Nb4Co5As5 in I-4 was studied in r2SCAN shifted to the HSE06 gap, where its refractive index in the long-wavelength limit equals 4.11, its high-frequency dielectric constant equals 16.9, its refractive index at 589 nm equals 5.35, its long-wavelength birefringence equals 0.014, its refractive-index anisotropy at 589 nm equals 0.124 and its photon energy at which the direct absorption coefficient reaches 1 μm⁻¹ equals 1.95 eV. rhombohedral MnP2S6 in R3 was studied in r2SCAN+rVV10, where its net magnetic moment μ equals 0.33 μB per atom. orthorhombic Y6AuIn5 in Cmmm was studied in r2SCAN, where its real part of the dielectric constant at a wavelength of 633 nm equals -2.3 and its ε″(633 nm) equals 24. tetragonal ScZrRuRh in P4mm was studied in r2SCAN, where its hyperbolic window width equals 0.00 eV and its average interband contribution to Im(ε) in the 800–2500 nm range equals 42. CuSbOS in Pbcm was studied in r2SCAN, where its E(VB) − E(VB−1) equals 0.00 eV. trigonal In3SI7 in P3m1 was studied in r2SCAN+rVV10, where its In 5s PDOS per atom integrated over occupied states equals 1.0, its normalized first moment of the occupied In 5s projected density of states about the VBM equals -5.57 eV, its In 5p PDOS per atom integrated over occupied states equals 1.6, its S 3p PDOS per atom integrated over occupied states equals 4.6, its normalized first moment of the occupied S 3p projected density of states about the VBM equals -1.98 eV and its I 5p PDOS per atom integrated over occupied states equals 5.2. Na2BiInI6 in R3 was studied in r2SCAN+rVV10, where its hull distance equals 44 meV/atom, its cohesive energy of the solid equals 2.48 eV atom⁻¹, its crystallographic density Dx equals 4.65 g cm⁻³ and its spin-orbit-corrected formation energy per atom equals -0.819 eV atom⁻¹. monoclinic CuH4P2O6 in P21/c was studied in r2SCAN, where its average Bader charge of Cu equals 1.31 e, its average Bader charge of H equals 0.06 e, its average Bader charge of P equals 3.67 e and its average Bader charge of O equals -1.48 e. Within r2SCAN, orthorhombic Zr3NiCu2 in Cmmm is found to have a plasma energy ħω_p of 3.36 eV, a √⟨v_F²⟩ of 2.96 ×10⁵ m/s, a ρλ of 14.7 ×10⁻¹⁶ Ω m², a plasma frequency along the direction where it is lowest of 3.04 eV, a largest intraband plasma frequency of 3.51 eV and a ρ × λ (best axis) of 12.3 ×10⁻¹⁶ Ω m². hexagonal Cu3Ta7O19 in P63/m was studied in HSE06, where its theoretical VBM–CBM gap equals 2.45 eV. La3Co2Sn3 in C2/m was studied in r2SCAN (remark: metallic, and in good metals electrons carry most of the heat), where its B/G ratio equals 2.06, its longitudinal sound velocity equals 3.72 km s⁻¹, its S-wave velocity VS equals 2.02 km s⁻¹, its mean sound velocity vm equals 2.25 km s⁻¹, its Debye characteristic temperature equals 230 K and its κL,min equals 0.51 W/m-K. orthorhombic SrIrCu3 in Cmcm was studied in r2SCAN, where its Ir 5d PDOS per atom integrated over occupied states equals 8.2, its EF-referenced center of mass of the occupied Ir 5d partial DOS equals -3.09 eV, its Cu 3d PDOS per atom integrated over occupied states equals 9.8 and its EF-referenced center of mass of the occupied Cu 3d partial DOS equals -2.91 eV. Within r2SCAN, orthorhombic SrPdAl3 in Cmcm is found to have a hyperbolic window width of 0.00 eV and an average interband contribution to Im(ε) in the 800–2500 nm range of 40. tetragonal Nb5As4 in I4/m was studied in r2SCAN, where its maximum ρλ over the transport axes equals 43.0 ×10⁻¹⁶ Ω m². Sr3ScP3 in Pnma was studied in r2SCAN+rVV10, where its electron mass parallel to the b-axis equals 0.98 m_e, its electron effective mass along the c axis equals 1.5 m_e and its me* along a equals 1.8 m_e. monoclinic Sc4Pd2Ga5 in P2/m was studied in r2SCAN, where its mean atomic volume equals 18.1 Å3/atom.